Crystal & Symmetry & Case & Functional & Result \\
\hline
orthorhombic OSiTi$_{3}$ & Cmcm, #63 & N$_{O}$, 1 in 6 & DFT-PBEsol & density of states N(E) averaged over approximately E$_{F}$ ± 0.4 eV 0.533 states/eV per atom \\
Zr3AlC2 MAX phase & P63/mmc & Sn substituting for Zr (6-fold site), 1 in 18 & DFT-PBEsol & substitutional energy 5.65 eV \\
monoclinic F$_{3}$In$_{2}$ & C2/m, #12 & - & DFT-r2SCAN & electron band mass 0.63 mₑ \\
trigonal AlGa$_{2}$InP$_{4}$ & P3m1, #156 & - & DFT-r2SCAN & lattice constant a 3.925 Å; unit-cell parameter c 12.98 Å \\